gas-phase reaction SiH2F2 + SiH4 ⟶ 2 SiH3F by ωB97M-V//ωB97X-D3(BJ) (remark: not checked against measurements) => heat of reaction ΔH at 298 K 27.4 kJ mol⁻¹, Gibbs free energy change for the reaction at 100 °C and 1 bar 23.7 kJ mol⁻¹, Gibbs free energy change for the reaction at 200 °C and 1 bar 22.8 kJ mol⁻¹, Gibbs free energy change for the reaction at 300 °C and 1 bar 21.9 kJ mol⁻¹, Gibbs free energy change for the reaction at 400 °C and 1 bar 21.1 kJ mol⁻¹
bare MgO(100) surface, ordered monolayer of the amine C8H19N (R-NH2 → RNH2*, R = octyl) by rev-vdW-DF2 (remark: this kind of calculation missed its lab check) => grafting density σ with minimum energy per molecule (σ = 3.25, 3.79 or 4.55) 4.55 molecules/nm²